r²SCAN run on Ni at the fcc Cu Σ13 (320)[001] symmetric tilt boundary, substituting on the most open Cu site, one solute atom per 0.69 nm² (remark: this method missed its lab check) finished: solute binding energy relative to a substitutional site in bulk Cu, negative if bound = 0.20 eV